monoclinic ordered ZnCuSn1.5Si0.5P4 (space group C2) by PBEsol → formation energy from the elements -0.11 eV atom⁻¹